According to PBEsol on r2SCAN geometries, Si_Zr substitutional defect in amorphous Zr41Si11N48 (site average) (remark: not checked against measurements; a learned potential made the glass; some hops differ from the host atom's; sites were chosen for an easy hop of the host's atom) has a binding energy with an adjacent zirconium vacancy, positive when binding is favorable of 0.17 eV and an activation energy offset from zirconium self-diffusion by vacancy hopping (migration energy difference minus vacancy binding energy) of -0.91 eV.

At the r2SCAN level, Pt_Zr substitutional defect in amorphous Ru50Zr50 (site average) (remark: not checked against measurements; a learned potential made the glass; only 1 site gave a value; sites were chosen for an easy hop of the host's atom) shows a binding energy with an adjacent zirconium vacancy, positive when binding is favorable of 0.02 eV.

At the r2SCAN level, Hf on Zr's site in amorphous Zr41Si11N48 (mean over sites) (remark: not checked against measurements; a learned potential made the glass; sites were chosen for an easy hop of the host's atom) shows a binding energy with an adjacent zirconium vacancy, positive when binding is favorable of -0.03 eV, a migration energy for exchange with a neighbouring Zr vacancy of 2.15 eV and an activation energy offset from zirconium self-diffusion by vacancy hopping (migration energy difference minus vacancy binding energy) of 0.21 eV.